HSE06 hybrid DFT run on Sn₂Cu₂Rb₃Cs in Pm, no. 6, +1% biaxial strain in the (010) plane, other dimensions held finished: near-Fermi-level density of states (DOS, window half-width ≈ 0.2 eV) = 0.491 states/eV per atom
DFT (PBEsol) run on Cu₇Co in P-6m2, no. 187 finished: near-Fermi-level density of states (DOS, window half-width ≈ 0.2 eV) = 0.725 states/eV per atom, spin polarisation in the vicinity of the Fermi level = -47.88 %, largest local spin magnetic moment μ_spin = 1.097 μB
r2SCAN meta-GGA run on Al₄AgCo₃ in P4/mmm, no. 123 finished: near-Fermi-level density of states (DOS, window half-width ≈ 0.2 eV) = 0.453 states/eV per atom
OFR2 run on VNbTi₂Si₄ in Pmmm, no. 47, -4.5% biaxial strain in the (010) plane, other dimensions held finished: near-Fermi-level density of states (DOS, window half-width ≈ 0.2 eV) = 0.444 states/eV per atom, strain energy per atom = 91.38 meV atom⁻¹, average in-plane stress (tensile positive) = -25.53 GPa
PBEsol+SOC run on Sn₃AgAu₄La₂ in P-4m2, no. 115 finished: near-Fermi-level density of states (DOS, window half-width ≈ 0.2 eV) = 0.513 states/eV per atom
AM05 run on Co₃Sc₄ in R-3m, no. 166 finished: near-Fermi-level density of states (DOS, window half-width ≈ 0.2 eV) = 0.612 states/eV per atom
DFT (PBEsol) run on SnGaPt₂Mg₄ in P-6m2, no. 187 finished: near-Fermi-level density of states (DOS, window half-width ≈ 0.2 eV) = 0.184 states/eV per atom
DFT (PBEsol) run on AlRu₂Lu₃ in P4/mmm, no. 123, -3.6% biaxial strain in the (001) plane finished: near-Fermi-level density of states (DOS, window half-width ≈ 0.2 eV) = 0.525 states/eV per atom, strain energy per atom = 28.14 meV atom⁻¹, average in-plane stress (tensile positive) = -6.492 GPa
PBEsol+U+SOC run on BiGd₂O₂ in I4/mmm, no. 139, +4.5% shear strain between [100] and [001] finished: near-Fermi-level density of states (DOS, window half-width ≈ 0.2 eV) = 0.136 states/eV per atom, largest local spin magnetic moment μ_spin = 6.817 μB, largest orbital moment magnitude on any atom = 0.007 μB
HSE06 hybrid DFT run on Pd₂NpSi₂ in I4/mmm, no. 139, +1.2% biaxial strain in the (110) plane (remark: not the ground state) finished: near-Fermi-level density of states (DOS, window half-width ≈ 0.2 eV) = 0.479 states/eV per atom, spin polarisation in the vicinity of the Fermi level = -7.69 %, strain energy per atom = 3.306 meV atom⁻¹, average in-plane stress (tensile positive) = 2.121 GPa
MS-PBEl run on Ru₃Mo in Pmm2, no. 25 finished: near-Fermi-level density of states (DOS, window half-width ≈ 0.2 eV) = 0.878 states/eV per atom, ⟨v_F⟩ = 4.638 10⁵ m/s
DFT (PBEsol) run on Ni₄V₃ in I4/mmm, no. 139 finished: near-Fermi-level density of states (DOS, window half-width ≈ 0.2 eV) = 0.937 states/eV per atom
HSE06 hybrid DFT run on Bi₃Cd₄K in P4/mmm, no. 123 finished: near-Fermi-level density of states (DOS, window half-width ≈ 0.2 eV) = 0.092 states/eV per atom
MGGAC run on AuPTe in Cm, +2.4% uniaxial strain along [010], other dimensions held finished: near-Fermi-level density of states (DOS, window half-width ≈ 0.2 eV) = 0.242 states/eV per atom
AM05 run on W3Au in Pm-3n, +1.6% uniaxial strain along [111] (remark: doubtful) finished: near-Fermi-level density of states (DOS, window half-width ≈ 0.2 eV) = 0.622 states/eV per atom
PBEsol+SOC run on Pd₃V in Pm-3m, no. 221, -0.5% biaxial strain in the (001) plane finished: near-Fermi-level density of states (DOS, window half-width ≈ 0.2 eV) = 1.198 states/eV per atom, largest local spin magnetic moment μ_spin = 1.336 μB, largest orbital moment magnitude on any atom = 0.025 μB
HSE06 hybrid DFT run on In₃Pt₂Co in P-3m1, no. 164 finished: near-Fermi-level density of states (DOS, window half-width ≈ 0.2 eV) = 0.229 states/eV per atom, spin polarisation in the vicinity of the Fermi level = -6.01 %, largest local spin magnetic moment μ_spin = 1.913 μB
HSE06 hybrid DFT run on Fe₅Co in Amm2, no. 38 finished: near-Fermi-level density of states (DOS, window half-width ≈ 0.2 eV) = 0.440 states/eV per atom, spin polarisation in the vicinity of the Fermi level = -55.36 %, largest local spin magnetic moment μ_spin = 2.962 μB
r2SCAN meta-GGA run on Al₄Ni₃Co in Pmmm, no. 47 finished: near-Fermi-level density of states (DOS, window half-width ≈ 0.2 eV) = 0.456 states/eV per atom
r2SCAN+SOC run on V₂NbSi in Ama2, no. 40, -0.5% biaxial strain in the (100) plane finished: near-Fermi-level density of states (DOS, window half-width ≈ 0.2 eV) = 1.167 states/eV per atom, strain energy per atom = 0.423 meV atom⁻¹, average in-plane stress (tensile positive) = -1.917 GPa
rSCAN run on CoFeTi₂ in P4/mmm, no. 123 (remark: doubtful) finished: near-Fermi-level density of states (DOS, window half-width ≈ 0.2 eV) = 0.441 states/eV per atom, ⟨v_F⟩ = 4.731 10⁵ m/s, spin polarisation in the vicinity of the Fermi level = 36.62 %, largest local spin magnetic moment μ_spin = 1.672 μB
rMS-RPBEl run on TaHf₂S₅Te in P3m1, no. 156, -0.8% biaxial strain in the (0001) plane finished: near-Fermi-level density of states (DOS, window half-width ≈ 0.2 eV) = 0.349 states/eV per atom
DFT-LDA run on InAlPBi in P3m1, no. 156 finished: near-Fermi-level density of states (DOS, window half-width ≈ 0.2 eV) = 0.243 states/eV per atom, ⟨v_F⟩ = 3.481 10⁵ m/s
DFT (PBEsol) run on ZnCoSc in Imma, no. 74, +2% biaxial strain in the (100) plane, other dimensions held finished: near-Fermi-level density of states (DOS, window half-width ≈ 0.2 eV) = 0.718 states/eV per atom, strain energy per atom = 10.31 meV atom⁻¹, average in-plane stress (tensile positive) = 5.637 GPa